Calculated properties

We ran PET-OMAD-S (machine-learned potential) on tetragonal BeCu₂GeTe₄ (space group I4̄2m) and found that its ΔE_f is -0.10 eV atom⁻¹.
When tetragonal CdLaZnIn₂ (space group I4̄m2) is calculated with OFR2, the ΔE_f is -0.39 eV atom⁻¹.
We ran PBEsol+SOC on tetragonal Hf₈CoRhZn₂ (space group I4/mmm) (remark: doubtful: it includes the strain energy of another functional's geometry) and found that its alloy formation enthalpy from the P4/mmm parent compounds Hf₄RhZn and Hf₄CoZn is 11.17 meV per atom.
When monoclinic SnP (space group C2/m) is calculated with HSE06, the theoretical band gap is 0.78 eV.